Computed values

r2SCAN gives In7AlAs8 in P-42m a density of 5.360 g cm⁻³, a mean nearest-neighbour (NN) spacing of 2.588 Å, a lattice parameter a of 6.051 Å, a c of 12.10 Å and a first-shell ⟨d⟩ at the As site of 2.606 Å.